RhZn6GaSb8 in P1 by r²SCAN+rVV10 → density 6.73 g/cm³, energy above competing phases 142 meV/atom, cohesive energy 2.61 eV/atom, states at Fermi level 0.17 per eV per atom
Ba1 Mg1 O2 in P3_121, trigonal, neutral barium monovacancy (V_Ba) by DFT-r2SCAN → change of the net moment by a vacancy 2 μB